Simulation summary

Formula; Space group; Method; Result
AuSn2; I4/mcm; r2SCAN meta-GGA; ρλ product along the least favorable axis 12.4 ×10⁻¹⁶ Ω m²
BiPdPtO6; P-31c; r2SCAN meta-GGA; "intensity reflection coefficient at 450 nm 24 %; intensity reflection coefficient at 550 nm 26 %; intensity reflection coefficient at 633 nm 28 %; intensity reflection coefficient at 650 nm 27 %"
CrCs2O4; Pnma; HSE06 hybrid DFT; "calculated smallest direct band-gap energy Eg,dir 4.68 eV; calculated Eg (with SOC) 4.66 eV"
SrSb2Se4; Cmcm; r2SCAN+rVV10; "n-type DOS effective mass 0.18 m0; conduction-band effective DOS at 300 K 2e+18 per cm³; energy separation between the two lowest conduction bands 0.13 eV; valence-band hole effective mass 0.39 m0; m*_DOS,h 0.61 m0; effective density of states in the valence band at 300 K 1.2e+19 per cm³"
Sr2CuAsN; P21/m; r2SCAN meta-GGA; "Sr 4d projected DOS at the Fermi level (states/eV per Sr atom) 0.14; Cu 3d projected DOS at the Fermi level (states/eV per Cu atom) 0.44; As 4s projected DOS at the Fermi level (states/eV per As atom) 0.025; As 4p projected DOS at the Fermi level (states/eV per As atom) 0.56; N 2p projected DOS at the Fermi level (states/eV per N atom) 0.64"
Gd2O8PV; I-4m2; r2SCAN meta-GGA; "effective density of states in the valence band at 300 K 2.8e+20 per cm³; separation of the two highest valence bands in the VBM spin channel 0.06 eV; E_VBM − E_VBM(opposite spin) 0.02 eV"
P4PmU2Y; P2/m; r2SCAN meta-GGA; E_form -1.61 eV/atom
Mn2RhRu; P4/mmm; r2SCAN meta-GGA; "ħω_p 4.40 eV; √⟨v_F²⟩ 4.16 ×10⁵ m/s; ρ0 × λ 12.2 ×10⁻¹⁶ Ω m²; lowest plasma frequency ωp 4.16 eV; ωp,max 4.85 eV; ρ × λ (best axis) 10.2 ×10⁻¹⁶ Ω m²"